Calculated properties

ordered Ga0.5Al0.5As0.75Sb0.25 (C2), -3% equibiaxial strain in (001)
functional: rev-vdW-DF2
volume per atom: 24.2 Å³/atom

KInO2 (R3m)
functional: PBEsol
ΔEf: -1.65 eV atom⁻¹

Ta3Tl (P4/mmm), at 1.5 gigapascals
functional: LDA
density of states within about 0.2 eV of the Fermi energy: 0.540 states/eV per atom
average Fermi velocity: 3.642 10⁵ m/s

Sr2SnTe3 (Immm)
functional: PBEsol
conduction-band effective mass: 0.14 m_e